crystal & symmetry & system & functional & remark & result \\
\hline
corundum (Al₂O₃) & - & Hf_Al–N_O, charge -1, spin 1/2, about C1 symmetry, nucleus: Hf with 1 N at 2.05 Å and 5 O at 2.06 to 2.21 Å, part of the defect and with the most spin & r2SCAN on HSE06 geometries & - & net spin within the atom's Voronoi cell 0.626 electrons \\
uncovered (111) face of aluminum & - & F atom (bonded to Al of the surface) of reacted ClF3 (split into Cl (on Al) and 3 × F (on Al)), θ = 0.91 nm⁻² & RPBE ΔSCF on r2SCAN+rVV10 geometries & not checked against measurements; other products may be lower & ΔE_B(F 1s) + Φ(adsorbate-free surface), relative to the average over 3 F bonded to Cl in gaseous ClF₃ -4.32 eV \\
monoclinic ZrO₂ & P2₁/c & Ge_Zr–Ta_Zr, net charge -1 e & r²SCAN & such values missed their lab check & initial-state O 1s BE shift vs. pristine bulk (one atom, 3.0 Å from defect center) 0.13 eV; initial-state O 1s BE shift vs. pristine bulk (one atom, 3.3 Å from defect center) -0.64 eV; initial-state O 1s BE shift vs. pristine bulk (one atom, 3.4 Å from defect center) -0.48 eV; initial-state O 1s BE shift vs. pristine bulk (one atom, 3.6 Å from defect center) -0.11 eV; initial-state O 1s core-level binding-energy shift relative to the perfect crystal (single atom 3.7 Å from the defect center, lower value of the 2 inequivalent sites at that distance) -0.06 eV; initial-state O 1s core-level binding energy shift relative to the pristine crystal for an atom 3.7 Å from the defect center (higher value of 2 inequivalent site types at that distance) 0.16 eV \\
TiB₂ & P6/mmm & rhenium impurity atoms dissolved, chemical potentials bounded by the elemental phases or spontaneous vacancy formation, competing compounds not considered & RPBE on r2SCAN geometries & the same calculation in r2SCAN missed its lab check; may not be converged with the cell's size; this route is in doubt & equilibrium activation energy Q for diffusion via Ti vacancies in the Ti-rich limit, measured from its lowest-energy site 10.88 eV; equilibrium E_a for Ti-vacancy-assisted diffusion from the ground-state site, B-rich 7.78 eV \\
adsorbate-free buckled-dimer Si(100)-p(2×2) surface & - & one impact of a neutral 50 eV Ne atom, incidence: normal, aim offset: 0.1 Å from the highest Si, impact parameters: 0.10 Å (Si, top) and 1.82 Å (Si, 1.4 Å below top), slab: 0 K, depth origin: highest host atom (negative = above) & r2SCAN molecular dynamics & the pseudopotentials make the closest collision's repulsion too low; one trajectory, not a mean & substrate kinetic energy E_k at 0.6 fs 0.00 eV; substrate kinetic energy E_k at 3.6 fs 0.00 eV; substrate kinetic energy E_k at 6.6 fs 0.01 eV; substrate kinetic energy E_k at 9.6 fs 0.28 eV; substrate kinetic energy E_k at 13.3 fs 16.54 eV; substrate kinetic energy E_k at 16.6 fs 42.07 eV \\
4H-SiC (0001) bearing a single OH on each uppermost Si atom & - & ordered monolayer of the aminosilane C11H19NSi (O-H* + R-SiMe2(NMe2) → O-SiMe2R* + HNMe2, R = benzyl), 1-molecule cell, 2.44 molecules/nm² & rev-vdW-DF2 & this kind of calculation missed its lab check; on the hexagonally stacked one of this polytype's two terraces; such tilts were far too large & chain tilt with respect to the substrate normal 6 degrees \\
wurtzite GaN & - & F_N–Mn_Ga, charge -1, spin 5/2, about C1 symmetry, nucleus: Ga with 3 N at 2.00 to 2.06 Å, 3.08 Å from the atom with the most spin & HSE06 & - & ⁶⁹Ga quadrupolar coupling constant C_Q -24.7 MHz; asymmetry parameter η 0.69; net spin within the atom's Voronoi cell 0.004 electrons; PAW-sphere s spin population of the atom -0.003 electrons; PAW-sphere p spin population of the atom -0.004 electrons; atomic d spin population ρ_d (PAW sphere) 0.003 electrons \\
Y-doped polar orthorhombic Hf₀.₇₅Zr₀.₂₅O₂ (Pca2₁) with Y on 12.5% of cation sites and charge-compensating vacancies on 3.12% of O sites & - & stress-free, Hf₂₁Zr₇Y₄O₆₂ SQS supercell, one configuration & r2SCAN+rVV10 & - & mean static relative permittivity at constant strain 22.8; ε_aa(0) at fixed strain, a being the long axis 19.7; ε_22^S (static) 22.9; static dielectric constant along the polar c axis at fixed strain 25.9 \\
amorphous In-Zn-O with In:Zn = 5:1 & - & O atom (of a hydroxyl; neighbours Zn at 2.01 Å (which has 4 O), In at 2.17 Å (5 O); H at 0.968 Å; 0.97 Å from the defect) at interstitial H (charge +1; as a hydroxyl; nearest metals Zn at 2.4 Å, In at 2.7 Å, In at 2.8 Å, In at 3.0 Å and In at 3.5 Å) & LAK with a full core hole on r2SCAN geometries & such values missed their lab check; a learned potential made the glass & O K-edge XANES onset shift (same atom, with defect minus without) 2.15 eV; shift in the center of gravity of the O K-edge absorption relative to the same atom without the defect 0.79 eV \\
the reaction TaCp2(NH)* → TaCp(NH)* + (Cp)* on N-terminated ε-TaN(10-11) & - & - & optB88-vdW//rev-vdW-DF2 & the same calculation in rev-vdW-DF2 missed its lab check; the barrier may be far too high, as the path may not begin at the reactant's lowest pose; an earlier saddle may be higher & intrinsic activation energy of the surface step, from the adsorbed reactant 0.57 eV \\
adsorbate-free MgO(100) & - & ordered monolayer of the sulfonic acid C6H6O3S (R-SO3H → RSO3* + H*, R = phenyl, H* on a surface anion), 2-molecule cell, 4.55 molecules/nm² & rev-vdW-DF2 & this kind of calculation missed its lab check; such tilts were far too large & average tail tilt angle from the surface normal 18 degrees \\
[WO₂(C₂HO₄)(C₂O₄)(OH)]²⁻(aq) & - & octahedral, singlet, ligand bound by 3 carboxyl O, protonated at carboxyl O; ligand, in any protonation state: oxalate & ωB97M-V/SMD//B3LYP-D4 with 12 explicit outer waters & - & intrinsic atomic orbital charge summed over the explicit outer waters -0.39 e \\
orthorhombic (Pca2_1) ZrO₂(001) ferroelectric capacitor with Ru(0001) electrodes at zero bias & - & 8 cation planes thick, hcp Ru strained to fit the film, abrupt single-domain model, polarization counted from cubic fluorite, polarized from bottom to top, with one O moved from the film's outermost layer into the electrode at the bottom interface, one per 80 Å², neutral cell & r2SCAN+rVV10 & not checked against measurements; the electrode is strained by up to 5.5% & post-relaxation distance from the vacant lattice site to the closest Zr 2.17 angstrom; post-relaxation distance from the vacant lattice site to the closest Ru 1.94 angstrom; post-relaxation distance from the vacant lattice site to the closest O 2.10 angstrom; distance from the moved O to the nearest Ru after relaxation 1.99 angstrom; distance from the moved O to the nearest O (after relaxation) 2.35 Å \\
an O vacancy with added H near the interface of amorphous HfO2 on monolayer WS2 & - & 1.1 Å into the amorphous HfO2 from interface 1 & TASK & one site in one model; one charge is only metastable; the passivant doesn't stay bonded at the defect; the same calculation in HSE06 missed its lab check & trap level E_t(+2/+1) measured from E_V of the WS₂ monolayer -0.31 eV \\
adsorbate-free CoSi₂(111) cut to expose an intact Si-Co-Si sandwich layer & - & surface Si atom (bonded to 3 Co and 2 Si, and to I of the adsorbate; 0.1 Å below the adsorbate-free surface's top heavy atom; one of 2 alike) beside intact adsorbed SiI4, θ = 0.91 nm⁻² & PBEsol ΔSCF on r2SCAN+rVV10 geometries & its lab check passed, but had no case like this; at best metastable, as a reacted form is lower & BE(Si 2p3/2) relative to the Fermi edge with single-line experimental calibration 99.27 eV; Si 2p3/2 core-level shift with respect to the substrate line -0.31 eV \\
tantalum solute at the Σ9 (114)[1-10] coincidence-site-lattice symmetric tilt boundary in bcc tungsten & - & 0.85 nm² per solute atom & RPBE & only its sign in r2SCAN was checked against measurements & change in Griffith work of interfacial separation per solute atom (Rice-Wang, negative if embrittling), solute at the energetically preferred site on either fracture surface 0.40 eV \\
(001) silicon with Hf₀.₅Zr₀.₅O₂ over an interlayer of SiO₂ & - & O atom (bonded to 1 Si at 1.59 Å and 1 Zr at 1.98 Å with an angle of 170°; 2.4 Å from the defect's centre; 0.1 Å into the amorphous SiO2 from the SiO2/Hf0.5Zr0.5O2 interface nearest the channel's lower face) at interstitial H (charge -1; 1.6 Å into the amorphous Hf0.5Zr0.5O2 from the SiO2/Hf0.5Zr0.5O2 interface nearest the channel's lower face) in a stack & r2SCAN ΔSCF on HSE06 geometries & atoms' shifts narrowly missed their lab check; one small model of the interface; includes a wider rearrangement of the stack & O 1s binding energy shift with respect to the same atom without the defect -0.31 eV \\
near-interfacial O_i defect in an a-HfO₂/a-InGa₃Zn₂O₈ stack & - & 0.1 Å into amorphous HfO₂ from interface 2, bonded to 1 In + 2 O at charge +2 and to 2 Ga + 1 In + 1 Zn at charge -2 & HSE06 & one site in one model; the defect moves or rebonds away from this site; its depth differs with its charge; this method missed its lab check & defect level (+1/0) above E_V of a-InGa₃Zn₂O₈ 1.10 eV; E_C − E_t (+1/0, a-InGa₃Zn₂O₈) 1.76 eV; defect level (+1/0) above E_V of a-HfO₂ 0.97 eV; E_C − E_t (+1/0, a-HfO₂) 4.59 eV \\
Pca2₁ HfO₂ with 12.5% Ce on the cation sites & - & (111)-oriented film at +2% epitaxial strain, biaxial, one Hf₂₈Ce₄O₆₄ special quasirandom structure, uniform switching through the Pbcm phase, oxygen ions passing through the cation planes & r2SCAN+rVV10 & not checked against measurements & switching barrier E_b 171.6 meV per formula unit; energy difference between the reversed and initial states at fixed dopant positions -7.0 meV per formula unit; ½ΔP on switching, c-axis component 74.7 μC cm⁻²; out-of-plane P_s 42.5 μC cm⁻² \\
InGaZnO₄ (amorphous, low density, 5.24 g/cm³) & - & O atom (bonded to 2 Ga and 1 Zn; 2.98 Å from the defect) at an O vacancy with one H 2.8 Å away (charge -1; as H on metal; the missing O was bonded to 2 Ga and 2 Zn; the metals nearest to the vacant site are Ga at 1.5 Å, Ga at 1.6 Å, Zn at 2.5 Å, Zn at 2.8 Å and Ga at 3.6 Å) & HSE06 on r2SCAN geometries & such values missed their lab check; a learned potential made the glass; metals trap two of the electrons, and in HSE06 such forms are almost never as stable as charge +1 & ¹⁷O C_Q 5.54 MHz \\
the reactant complex of the gas-phase ligand exchange WHBr4 + AlH3 → WH2Br3 + AlH2Br & - & doublet & ωB97X-D3(BJ) & - & ΔS with respect to the free reactants at 298 K and 1 bar -153.7 J/(mol K); length of the additional W-Al bond between the two reactants 2.79 angstrom; Mayer bond order of the additional W–Al bond between the two reactants 0.40; length of the additional H-Al bond between the two reactants 1.72 angstrom; Mayer bond order of the additional H–Al bond between the two reactants 0.39; net charge of the first reactant fragment from Hirshfeld population analysis -0.05 e \\
Cu & Fm-3m & tungsten atoms randomly occupying copper lattice sites, concentration of 12.0 per 100 host sites & r2SCAN on PBEsol geometries & - & density of states at the Fermi level 0.43 states/(eV atom) \\
oxidative addition Pt(CH₃)₂(CO)(g) + CH₃CH₂I(g) → Pt(C₂H₅)(CH₃)₂I(CO)(g) & - & - & transition-state theory with Eckart tunneling on r2SCAN-D4//ωB97X-D3(BJ) & the same calculation in ωB97M-V missed its lab check on rates; may be far slower at low pressure; backside and radical paths weren't searched & decadic logarithm of the reaction rate constant in cm³ per molecule per second at 100 °C in the high-pressure limit -18.9; decadic logarithm of the reaction rate constant in cm³ per molecule per second at 200 °C in the high-pressure limit -18.2; decadic logarithm of the reaction rate constant in cm³ per molecule per second at 300 °C in the high-pressure limit -17.7; decadic logarithm of the reaction rate constant in cm³ per molecule per second at 400 °C in the high-pressure limit -17.3 \\
2H-MoSe2 & P63/mmc & Pd on Mo's site & r2SCAN+rVV10 & this charge state isn't settled & shortest Pd–Se separation, defect charge +1 2.43 angstrom; displacement of Pd from the lattice site in charge state +1 0.52 angstrom \\